Task: estimate the rev-vdW-DF2 result for CuRhPt4Al6 [I4/mmm].
Answer: density of states within about 0.4 eV of the Fermi level 0.326 states/eV per atom

Task: estimate the MACE-MPA-0 (machine-learned potential) result for Sc2AlN [P63/mmc].
Answer: elastic constant C44 67.06 GPa, Poisson's ratio (Hill average) 0.185, longitudinal speed of sound in a polycrystal 7.401 km/s, transverse speed of sound in a polycrystal 4.599 km/s and elastic Debye temperature 600.5 K

Q: What does HSE06 give for CaLaAgSe3 [P21/m] (lattice parameters set to CaLaAgTe3 values)?
A: The computed band gap is 2.1 eV.

Q: What does PBEsol give for Li4Al4Si3Ge [P-43m]?
A: The shear modulus (Hill average) is 52.97 GPa, the Young's modulus (Hill average) is 124.7 GPa, the highest zone-centre vibration of the computed cell is 411.1 cm⁻¹, the energy of mixing from LiAlGe and LiAlSi in the F-43m structure is -0.394 meV/atom, the Poisson's ratio (Hill average) is 0.177 and the longitudinal speed of sound in a polycrystal is 7.579 km/s.